Calculations on the point defect V_Se[0] in cubic tin diselenide (space group Fd-3m) with r2SCAN yield a formation energy of a vacancy of the most electronegative species of 0.97 eV and a net magnetic moment of the vacancy supercell relative to the pristine supercell of 0.00 Bohr magnetons.